Calculated properties

AM05 predicts that a neutral Tl interstitial in TlAlMo2O8 (P-3m1) (36-atom cell, from the pure elements) (remark: doubtful: it includes the strain energy of another functional's geometry) has a defect formation energy of 2.04 eV.
hybrid DFT (HSE06) predicts that an In dopant on a Cd site in tetragonal BeCdGe2As4 (I-4) (1 in every 5 substituted) has a calculated widest gap near the Fermi level of 0.939 eV and a calculated gap between filled and empty levels of 0.000 eV.
DFT (r2SCAN) predicts that the (100) facet of orthorhombic Ti2Mo3Si3 (Ibam) (thickness t = 9.6 Å) has a surface energy of 2.79 J/m².
hybrid DFT (HSE06) predicts that tetragonal Ca2TeF2 (I4/mmm) has a calculated widest gap near the Fermi level of 2.245 eV and a calculated gap between filled and empty levels of 2.245 eV.
PET-OMat-S (machine-learned potential) gives the (10-10) surface of Sc4PdNi3 (R-3m) (6.5 Å film) a surface energy of 1.35 J/m².
HSE06+D3 gives monoclinic As4O2SeS3 (Cm) (remark: doubtful) a hole mass (harmonic mean over directions) of 1.091 m_e.
DFT (r2SCAN) predicts that neutral antisite Mo on the Ti sublattice in tetragonal TiMoSn (I4/mmm) (30-atom simulation cell) has a density of states within about 0.4 eV of the Fermi level of 0.746 states/eV per atom.
DFT-PBEsol predicts that Se substituting for N (site 3 of 4) in Hf3Ti3C2N4 (P4mm) (1 in 16) (remark: doubtful) has a substitution energy of 3.43 eV.
DFT (LDA) gives the (010) facet of monoclinic BiIn3Se6 (P21/m) (thickness t = 6.2 Å) (remark: doubtful: it includes the strain energy of another functional's geometry) a surface energy of 0.59 J/m².
DFT (LDA) gives a Pd dopant on a Ni site (site 2 of 2) in monoclinic Ni2CuAl4 (C2/m) (25% Pd doping) a density of states within about 0.4 eV of the Fermi level of 0.309 states/eV per atom.
rev-vdW-DF2 predicts that triclinic W4Sn2Te7SSe4 (P1) has a volume of 25.8 Å³ per atom.
DFT (r2SCAN) predicts that Cu substituting for Ca in Ca2Al2O5 (Ima2) (1 in 8) has a net spin moment of the cell of 1 μB and a largest spin moment on one atom of 0.658 μB.